DFT results

Calculations on a bilayer of GaSe-type GaInSe2 (Se-Ga-In-Se from the bottom) on ZrSe2 in AbC CbbC stacking (site letters run upward, cations lowercase and anions uppercase, layers constrained to equal in-plane lattice constants) with HSE06-D3(BJ) on r²SCAN+rVV10 geometries (remark: not checked against measurements; sensitive to the layer spacing, which this method didn't relax) yield an energy relative to AbC AccA stacking of 122.91 meV per unit cell. With LDA, we obtain for a bilayer of GaSe-type GaInSe2 (Se-In-Ga-Se from the bottom) on SnSe2 midway between AbC AccA and AbC BaaB stacking (site letters run upward, cations lowercase and anions uppercase, layers constrained to equal in-plane lattice constants) (remark: not checked against measurements) an energy relative to AbC AccA stacking of 25.22 meV per unit cell, a vdW gap d_vdW (atomic plane to atomic plane) of 3.046 Å and a potential step (top vacuum minus bottom vacuum) of 307.5 mV. With rev-vdW-DF2, we obtain for a bilayer of GaSe-type Ga2SeTe (Te-Ga-Ga-Se from the bottom) on SnSe2 midway between AbC AccA and AbC BaaB stacking (sites lettered from the bottom, anions in capitals, strained to a common lattice) (remark: not checked against measurements; rough, as the gap is nearly or fully closed; sensitive to the choice of valence shells) an energy relative to AbC AccA stacking of 27.43 meV per unit cell and a vdW gap d_vdW (atomic plane to atomic plane) of 3.325 Å. With LDA, we obtain for a bilayer of GaSe-type Ga2SSe (Se-Ga-Ga-S from the bottom) on HfS2 in AbC BaaB stacking (sites lettered from the bottom, anions in capitals, strained to a common lattice) (remark: not checked against measurements) an energy relative to AbC AccA stacking of 21.96 meV per unit cell, a vdW gap d_vdW (atomic plane to atomic plane) of 3.073 Å, a potential step (top vacuum minus bottom vacuum) of -224.1 mV, an ω_shear (rigid layers) of 9.9 cm-1 and an interlayer breathing frequency ωLB in the rigid-layer model of 28.1 cm-1. With LDA, we obtain for an antiparallel bilayer of GaSe-type AlSe on SnS2 midway between AbC AccA and AbC BaaB stacking (site letters run upward, cations lowercase and anions uppercase, layers constrained to equal in-plane lattice constants) (remark: not checked against measurements) an energy relative to AbC AccA stacking of 20.34 meV per unit cell, a vdW gap d_vdW (atomic plane to atomic plane) of 3.121 Å and a potential step (top vacuum minus bottom vacuum) of 123.1 mV. With rev-vdW-DF2, we obtain for a bilayer of GaSe-type GaInS2 (S-Ga-In-S from the bottom) on SnS2 in AbC BaaB stacking (site letters run upward, cations lowercase and anions uppercase, layers constrained to equal in-plane lattice constants) (remark: not checked against measurements) an energy relative to AbC AccA stacking of 2.41 meV per unit cell, a vdW gap d_vdW (atomic plane to atomic plane) of 3.012 Å, a potential step (top vacuum minus bottom vacuum) of -344.8 mV, an ω_shear (rigid layers) of 17.2 cm-1 and an interlayer breathing frequency ωLB in the rigid-layer model of 29.6 cm-1.